First-principles data

- Si, complex of a substitutional Sn impurity and the Si self-interstitial, charge +1, spin 1/2, about Cs symmetry, nucleus: Si with 4 Si at 2.35 to 2.38 Å, 3.06 Å from the atom with the most spin, mean of 2 alike: DD-PBE0 on HSE06 geometries (remark: this charge is never the stable one; the isotropic part lacks core polarization) Fermi-contact hyperfine coupling a for silicon-29 -15.9 MHz, ²⁹Si anisotropic HFCC A_aniso (A∥ = A_iso + 2A_aniso) -1.43 MHz